First-principles data

Crystal & System & Theory & Remark & Smallest-magnitude principal value of the HFC tensor A(¹³⁹La) [MHz] & Principal ¹³⁹La hyperfine coupling of second-largest magnitude [MHz] & Eigenvalue of the ¹³⁹La hyperfine interaction tensor with the largest absolute value [MHz] \\
\hline
hexagonal lanthanum sesquioxide & substitutional aluminum impurity at the lanthanum site paired with a substitutional nitrogen impurity at the oxygen site, charge +2, spin 1/2, on the O site with 4 La at a mean 2.39 Å, about C1 symmetry, nucleus: La with 6 O at 2.31 to 2.70 Å and 1 N at 2.65 Å, 2.65 Å from the atom with the most spin & HSE06 & the isotropic part lacks core polarization & 1.21 & -9.04 & -10.2 \\